Simulation summary

tetragonal La<sub>2</sub>RuZn<sub>4</sub> intermetallic (space group P4/nmm, No. 129), (100) slab, 10.6 Å film by DFT (r2SCAN) -> density of states N(E) averaged over approximately E<sub>F</sub> ± 0.2 eV 0.470 states/eV per atom
monoclinic Hf<sub>4</sub>TiSSe<sub>9</sub> (space group Cm, No. 8), 2D sheet, 2 layers by r2SCAN+D3(BJ) (remark: doubtful: differences from other cells or methods may come from unequal k-meshes, smearings or other settings) -> cleavage energy 0.39 J m⁻²